Calculated properties

With optB88-vdW, we obtain for neutral interstitial N in Hf₄IrZn₃ [Pmmm] (relative to the pure elements, supercell of 32 atoms) (remark: doubtful: it includes the strain energy of another functional's geometry) an E_f of -2.06 eV.
With HSE, we obtain for a neutral Se-on-Si antisite (next to 2 Se and 2 Si) in a sheet of Si2Se (24-atom cell, Se-rich) an E_f of 1.93 eV.
Calculations on a neutral Al-on-W antisite defect in Ti₂WAl [P4/mmm] (relative to the pure elements, supercell of 32 atoms) with MS-PBEl (remark: doubtful: it includes the strain energy of another functional's geometry) yield an E_f of -0.59 eV.
Calculations on a neutral Ag-on-Zr antisite defect (13-fold site) in Zr₃AgZn₂ [P4/mmm] (relative to the pure elements, supercell of 24 atoms) with r2SCAN+SOC (remark: doubtful: it includes the strain energy of another functional's geometry) yield an E_f of 0.62 eV.